Simulation summary

1. HfO2(-111) (monoclinic, hydroxylated, 2.3 terminal OH + 2.3 bridging OH + 2.3 H2O per nm²), Ga atom (in C2H6Ga; bonded to 2 C, and to 2 O of the surface) of the adsorbed product of the step O-H* + GaMe3 → O-GaMe2* + CH4, surface coverage 0.76 nm⁻²: HSE06 ΔSCF on r2SCAN+rVV10 geometries (remark: its lab check passed, but had no case like this; its calibration, in a metal, may not carry over; the product may have lower forms) Ga 2p3/2 binding energy (referenced to the vacuum level of the adsorbate-free surface, calibrated to one measured line) 1121.89 eV
2. bare (010) face of beta-Ga2O3, surface Ga atom (bonded to H and 3 O; 0.2 Å below the adsorbate-free surface's top heavy atom) beside reacted B2H6 (split into B2H5 (on O) and H (on Ga)), surface coverage 0.73 nm⁻²: PBEsol ΔSCF on r2SCAN+rVV10 geometries (remark: its lab check passed, but had no case like this; the surface is metastable, as it has a lower form; its calibration, in a metal, may not carry over; other products may be lower) Ga 2p3/2 binding energy (referenced to the vacuum level of the adsorbate-free surface, calibrated to one measured line) 1122.56 eV
3. amorphous InGaZnO4 with 6.9 OH per nm², surface Ga atom (bonded to 3 O, and to N of the adsorbate; 1.1 Å below the adsorbate-free surface's top heavy atom) beside reacted SiH2(NEt2)2 (turned into C8H23N2Si (with H from the slab, on Ga and O)), coverage 0.43 per nm²: PBEsol ΔSCF on r2SCAN+rVV10 geometries (remark: its lab check passed, but had no case like this; one small patch, and a learned potential made the glass; the surface is metastable, as it has a lower form; its calibration, in a metal, may not carry over; other products may be lower) Ga 2p3/2 binding energy (referenced to the vacuum level of the adsorbate-free surface, calibrated to one measured line) 1121.95 eV
4. bare In0.5Ga0.5As(110) surface, surface Ga atom (bonded to 3 As, and to C of the adsorbate; 0.2 Å below the adsorbate-free surface's top heavy atom) beside reacted GaMe3 (split into C2H6Ga (on As) and CH3 (on Ga)), surface coverage 0.69 nm⁻²: PBEsol ΔSCF on r2SCAN+rVV10 geometries (remark: its lab check passed, but had no case like this; the alloy is an ordered stand-in; its calibration, in a metal, may not carry over; other products may be lower) Ga 2p3/2 binding energy (referenced to the vacuum level of the adsorbate-free surface, calibrated to one measured line) 1121.24 eV
5. bare GaN(10-10) surface, surface Ga atom (bonded to 3 N, and to N of the adsorbate; level with the adsorbate-free surface's top heavy atom) beside intact adsorbed SiH3(NiPr2), surface coverage 1.01 nm⁻²: HSE06 ΔSCF on r2SCAN+rVV10 geometries (remark: its lab check passed, but had no case like this; its calibration, in a metal, may not carry over; at best metastable, as a reacted form is lower) Ga 2p3/2 binding energy (referenced to the vacuum level of the adsorbate-free surface, calibrated to one measured line) 1121.99 eV
6. β-Si3N4(0001) with 6.0 OH and 6.0 NH per nm², Ga atom (bonded to 3 C, and to O of the surface) of intact adsorbed GaEt3, coverage 0.67 per nm²: PBEsol ΔSCF on r2SCAN+rVV10 geometries (remark: its lab check passed, but had no case like this; the surface is metastable, as it has a lower form; its calibration, in a metal, may not carry over) Ga 2p3/2 binding energy (referenced to the vacuum level of the adsorbate-free surface, calibrated to one measured line) 1121.41 eV
7. bare GaAs(110) surface, Ga atom (in C4H10Ga; bonded to 2 C, and to 2 As of the surface) of reacted GaEt3 (split into C4H10Ga (on As) and C2H5 (on Ga)), surface coverage 0.74 nm⁻²: PBEsol ΔSCF on r2SCAN+rVV10 geometries (remark: its lab check passed, but had no case like this; its calibration, in a metal, may not carry over; other products may be lower) Ga 2p3/2 binding energy (referenced to the vacuum level of the adsorbate-free surface, calibrated to one measured line) 1121.63 eV
8. (101) face of alpha-cristobalite SiO2 carrying 4.9 hydroxyls per square nanometre as single silanols, Ga atom (in C2H6Ga; bonded to H and C, and to 2 O of the surface) of the adsorbed product of the step O-GaEt2* → O-GaHEt* + CH2=CH2 (earlier: GaEt3 binds at O-H and loses Et as C2H6), surface coverage 0.61 nm⁻²: HSE06 ΔSCF on r2SCAN+rVV10 geometries (remark: its lab check passed, but had no case like this; its calibration, in a metal, may not carry over; the product may have lower forms) Ga 2p3/2 binding energy (referenced to the vacuum level of the adsorbate-free surface, calibrated to one measured line) 1123.27 eV